Calculated properties

silver chromium diselenide (AgCrSe2) in R-3m, No. 166 / r2SCAN / largest spin moment within a sphere: 2.90 μB; vs measured: AgCrSe2 (R3m): ordered moment = 2.7 μB (for Cr, neutron diffraction)
Ni4SnSe8 in F-43m, No. 216 / r2SCAN / largest spin moment within a sphere: 0.67 μB / best other order less best altermagnet: -8.9 meV per magnetic atom
MnRhPtIn in I-4m2, No. 119 / r2SCAN / largest spin moment within a sphere: 4.09 μB
Y2CoGa3 in Cm, No. 8 / r2SCAN / largest spin moment within a sphere: 1.59 μB